TaAu [P4/mmm] / rMS-RPBEl / enthalpy of formation: -0.12 eV/atom
Zr2NbIn [P4/mmm] / vdW-DF-cx / enthalpy of formation: -0.21 eV/atom